DFT results

crystal & symmetry & system & method & remark & result \\
\hline
deprotonation of aqueous [In(C$_{2}$H$_{8}$N$_{2}$)(H$_{2}$O)$_{4}$]³⁺ to give [In(C$_{2}$H$_{8}$N$_{2}$)(OH)(H$_{2}$O)$_{3}$]²⁺ and H⁺ & - & ligand, in any protonation state: ethylenediamine & r2SCAN-D4/SMD//B3LYP-D4 with no outer waters and a literature proton hydration energy & the same calculation in ωB97M-V/SMD missed its lab check; the method's mean absolute error on like measurements is 4.0 log units & ionisation constant pKa at 25 °C 0.1 \\
2H-aluminium nitride & - & Gd substituting for Al, neutral & DFT (PBEsol) & - & smallest eigenvalue of the on-site force-constant matrix of Gd 20.5 eV/Å²; Gd self-force constant in the principal direction of intermediate stiffness 24.5 eV/Å²; largest eigenvalue of the on-site force-constant matrix of Gd 24.5 eV/Å² \\
an isolated pair of neutral He and N atoms & - & lowest electronic state found, the interaction energy over the bare nuclei's repulsion & scalar-relativistic r2SCAN & not checked against measurements & Coulomb screening factor for atoms 1.2 Å apart 0.0214; Coulomb screening factor for atoms 1.3 Å apart 0.0209; Coulomb screening factor for atoms 1.4 Å apart 0.0161; Coulomb screening factor for atoms 1.5 Å apart 0.0123; Coulomb screening factor for atoms 1.6 Å apart 0.00923; Coulomb screening factor for atoms 1.8 Å apart 0.00510 \\
(0001)-oriented α-Al$_{2}$O$_{3}$ with its surface hydroxylated to 15.3 bridging OH per nm² & - & C atom (in a molecule with no bond to the surface; bonded to 2 H, O and C) of intact adsorbed EtOH, coverage 0.73 per nm² & r2SCAN+rVV10 & - & min. C-H bond distance 1.09 angstrom; max. C-H bond distance 1.10 angstrom; length of the C–O bond 1.42 angstrom; bond length d(C-C) 1.52 angstrom; z coordinate relative to the highest non-hydrogen atom of the slab without adsorbate 3.4 angstrom \\
the reaction cyclo[CH2CH2CH2CH2CH]* → cyclo[CH2CH2CH2CHCH]* + H* on Si-terminated Mo3Si(110) & - & - & optB88-vdW//rev-vdW-DF2 & the same calculation in rev-vdW-DF2 missed its lab check & activation energy (E$_{a}$) relative to the adsorbed reactant state 1.19 eV \\
an adlayer of CN on Mo(111) & - & 1.2 nm² cell & rev-vdW-DF2 & the surface itself rearranges; at best metastable in rev-vdW-DF2; a forced packing, past saturation; lies above a mixture of thinner and denser layers in rev-vdW-DF2 & work function Φ at 16.6 nm⁻² 8.53 eV; adsorbate Bader charge, averaged over the adlayer, at 16.6 adsorbates/nm² -0.89 e \\
ZnInGaO4 & R3m & W on Ga's site, ordered model, charge +3, no free-carrier scattering, 1e20 defects/cm³ & HSE06 (partly with r2SCAN force constants) + T-matrix and Boltzmann transport & the same calculation in r2SCAN missed its lab check on dopants that give free carriers; the real, disordered material conducts heat much less well & mean rate of pure mass-difference scattering of phonons by defects at 0.5 THz 0.015 ns⁻¹; mean rate of pure mass-difference scattering of phonons by defects at 1 THz 0.26 ns⁻¹; mean rate of pure mass-difference scattering of phonons by defects at 1.5 THz 1.6 ns⁻¹; mean rate of pure mass-difference scattering of phonons by defects at 2 THz 6.6 ns⁻¹; mean rate of pure mass-difference scattering of phonons by defects at 3 THz 13 ns⁻¹; mean rate of pure mass-difference scattering of phonons by defects at 4 THz 47 ns⁻¹ \\
carborundum & P6$_{3}$mc & single Shockley stacking fault (1SSF) (3,1) on the (0001) plane, 4H polytype, Zhdanov numbers counted towards the Si face, under 3% compressive strain along the plane's normal, counting the work against that constant stress & r2SCAN meta-GGA & not checked against measurements & fault energy per unit area 18.0 mJ/m² \\
C$_{2}$H$_{4}$* → 2 CH$_{2}$* on Si-terminated NbSi$_{2}$(10$\bar{1}$2) & - & - & optB88-vdW//rev-vdW-DF2 & not checked against measurements & ΔE$_{rxn}$ (species adsorbed separately) -0.30 eV \\
2H-WS2 (P63/mmc) with N on 1.56% of the S sites (5.7×10²⁰ cm⁻³) & - & bulk layered crystal, periodic array of neutral dopants, at the undoped r2SCAN+rVV10 lattice, no spin-orbit coupling & r2SCAN on r2SCAN+rVV10 geometries & the same calculation in HSE06 missed its lab check & theoretical host band gap change from the same number of free holes alone (jellium countercharge, no dopant atoms) 0.007 eV; conductivity effective mass of the undoped host with an equal hole concentration in jellium 0.767 m₀; unscreened ħω_p (undoped host, same hole concentration in jellium) 1.02 eV \\
amorphous In-Ga-Zn-O (In:Ga:Zn = 2:1:1) & - & In atom (bonded to 5 O at 2.02 to 2.27 Å), defect-free, quenched sample 4 & r2SCAN with semicore states & such values missed their lab check, which had only other elements; a learned potential made the glass & indium-115 quadrupolar coupling C_Q -203 MHz \\
C_O in the TiN(001)/m-ZrO$_{2}$(010)/TiN(001) stack & - & 3.1 Å from the electrode's outer plane at interface 1, in the monoclinic ZrO2, at a site bonded to 1 Ti + 2 Zr, 9.2×10¹³ per cm² & r2SCAN meta-GGA & one site in one model; the defect moves or rebonds away from this site; includes a wider rearrangement of the stack; another form of the defect shifts it differently; only its sign was checked against measurements & ΔΦ$_{B}$,n (> 0 when the effective work function increases) 0.38 eV \\
initially bare CoSi2(111), ending in a Si-Co-Si trilayer, after adsorbing 8.2 H per nm² & - & 1.10 nm² cell & r2SCAN+rVV10 & - & surface work function 4.33 eV; ΔΦ relative to the unmodified surface -1.01 eV \\
Pca2₁ Hf$_{0.5}$Zr$_{0.5}$O$_{2}$ with 9.38% Mg on cation sites, compensated by vacancies on 4.69% of O sites & - & stress-free, one quasi-random Zr15Hf14Mg3O61 cell, single domain, axis 1 the long one and 3 along the polarization as counted from fluorite & r2SCAN+rVV10 & not checked against measurements & stiffness coefficient C44 67 GPa; stiffness coefficient C55 61 GPa; stiffness coefficient C66 89 GPa \\
the second transition state in the aqueous cleavage of the Si-Si bond of SiHF2-SiH3 (a cluster model of silicon) by OH⁻ & - & 3 further explicit waters, etchant at 1 mol/L, associative path; at this point: Si-Si breaks & B3LYP-D4/C-PCM & - & Si(central)–Si(leaving) bond length 3.040 angstrom; magnitude of the unstable-mode frequency 122 cm-1 \\
O at the Ru(0001)/TiN(111) coincidence interface with Ti-terminated TiN & - & one solute atom per 1.01 nm², matched at 16:13 surface cells, rotated by 13.9°, TiN strained by 0.3% and 0.3% & r2SCAN meta-GGA & this method missed its lab check; an idealized interface, with no sites tried inside the TiN; the conductor would break within itself first & change in ideal work of separation per segregant atom, Rice-Wang thermodynamic model, segregant on the Ru fracture surface (negative if embrittling) -0.58 eV; change in work of separation per unit area (solute on the Ru fracture surface) -0.09 J/m² \\
nickel monoaluminide & Pm$\bar{3}$m & isolated 1.07 nm thick (111) slab, 13 atomic layers, both faces Al-terminated, with 7.1 F atoms/nm² adsorbed in an ordered layer on the top face, 300 K, current along [10-1], by projection on atomic spheres & r2SCAN meta-GGA & - & ballistic conductance projected onto layer 6 from the top (Ni), normalised to the total 16.1 %; ballistic conductance projected onto layer 7 from the top (Al), normalised to the total 1.5 %; ballistic conductance projected onto layer 8 from the top (Ni), normalised to the total 17.4 %; ballistic conductance projected onto layer 9 from the top (Al), normalised to the total 1.2 %; ballistic conductance projected onto layer 10 from the top (Ni), normalised to the total 14.9 %; ballistic conductance projected onto layer 11 from the top (Al), normalised to the total 1.5 % \\
amorphous In-Ga-Zn oxide (In:Ga:Zn = 10:1:1) & - & H atom (of a hydroxyl; nearest O at 0.980 and 2.09 Å; its O has Zn at 2.16 Å (which has 4 O), In at 2.31 Å (6 O), In at 2.34 Å (6 O)) at interstitial H (charge -1; as a hydroxyl; nearest metals Zn at 2.5 Å, In at 2.6 Å, In at 2.6 Å, In at 3.0 Å and In at 3.3 Å) & LAK on r2SCAN geometries & such values missed their lab check, which had only other elements; a learned potential made the glass; it may ionize in a larger cell; metals trap two of the electrons, and in HSE06 such forms are almost never as stable as charge +1 & nuclear quadrupole coupling constant C_Q of ²H 0.256 MHz; quadrupolar asymmetry parameter η$_{Q}$ 0.07 \\
Ga$_{2}$O$_{3}$ in the amorphous phase & - & O atom (bonded to 3 Ga; 2.73 Å from the defect) at interstitial H (charge -1; as a hydroxyl; nearest metals Ga at 2.4 Å, Ga at 2.7 Å, Ga at 3.6 Å, Ga at 3.7 Å and Ga at 3.7 Å) & LAK on r2SCAN geometries & such values missed their lab check; a learned potential made the glass; metals trap two of the electrons, and in HSE06 such forms are almost never as stable as charge +1 & NQCC C_Q for ¹⁷O 5.42 MHz \\
aqueous [Mo(OH)4(H2O)2] & - & distorted octahedral, triplet & ωB97M-V/SMD//B3LYP-D4 with no outer waters & - & minimum Mo–OH Wiberg bond order 0.67; Mo–OH Wiberg bond order (highest value) 0.83; min. Mo–O(aqua) Wiberg bond order (WBO) 0.21; greatest Mo–O$_{w}$ Wiberg index among the water ligands 0.25 \\
diamond cubic Si & Fd-3m & N on Si's site next to a vacancy of Si, charge 0, spin 1/2, about Cs symmetry, nucleus: Si with 4 Si at 2.34 to 2.38 Å, 5.9 Å from the atom with the most spin, mean of 2 alike & DD-PBE0 on HSE06 geometries & - & Voronoi spin population of the atom 0.027 electrons \\
antipolar orthorhombic (Pbca) ZrO$_{2}$ doped with 6.25 cat.% Y, charge-compensated by oxygen vacancies on 1.56% of the O sites & - & clamped to the polar phase's (111) plane at 0% biaxial strain, in its own lowest orientation, one quasi-random Zr30Y2O63 cell & DFT (PBEsol) & not checked against measurements & shortest pseudocubic lattice parameter 5.044 angstrom; intermediate pseudocubic lattice parameter 5.103 angstrom; maximum pseudocubic lattice parameter 5.257 angstrom \\
a-HfO$_{2}$ with 6.7 F/nm² & - & reaction Hf(C2H5)* + 3 F* → Hf vacancy + HfF3(C2H5)(g) at a top Hf atom (originally bonded to 5 F and 1 O), 1.19 nm² cell & HSE06-D3(BJ)//r2SCAN+rVV10 & not checked against measurements; one patch of a glass that a learned potential made; the surface is metastable, as it has a lower form & ΔE$_{des}$ of the etch product 4.01 eV \\
gaseous InH3 & - & name: indium trihydride & binary-encounter-Bethe (BEB) theory on Hartree-Fock orbitals with an ωB97M-V threshold & not checked against measurements & ionization rate constant K$_{iz}$ for Maxwellian electrons at T$_{e}$ = 2 eV 2e-16 m³/s; ionization rate constant K$_{iz}$ for Maxwellian electrons at T$_{e}$ = 3 eV 1.6e-15 m³/s; ionization rate constant K$_{iz}$ for Maxwellian electrons at T$_{e}$ = 5 eV 9.5e-15 m³/s; ionization rate constant K$_{iz}$ for Maxwellian electrons at T$_{e}$ = 10 eV 4.4e-14 m³/s \\